DFT results

Task: estimate the r2SCAN+rVV10 result for a CuInP2S6-type monolayer of CuInP2S6 (in a form with no polar shift, on the polar form's lattice) (remark: not checked against measurements).
Answer: ΔE relative to the polar state 255.25 meV per 10-atom cell